{"formula": "CaY2MgO", "sg": "P4/mmm", "xc": "r²SCAN", "reflectance (450 nm) [%]": 53, "reflectance (550 nm) [%]": 49, "reflectance (633 nm) [%]": 48, "reflectance (650 nm) [%]": 47}
{"formula": "Ag2SeBr5", "sg": "Cmcm, #63", "xc": "r²SCAN+rVV10", "daylight through a 10 nm film [%]": 64, "width of hyperbolic range [eV]": 1.57, "mean interband ε2 from 800 to 2500 nm": 0.18}